First-principles data

SCAN gives cubic SiGa in Fm-3m a DOS near E_F (about ±0.2 eV) of 0.399 states/eV per atom and an average Fermi velocity of 14.25 10⁵ m/s.

DFT (PBE) predicts that cubic HfIn in Pm-3m has a DOS near E_F (about ±0.2 eV) of 1.295 states/eV per atom and an average Fermi velocity of 3.759 10⁵ m/s.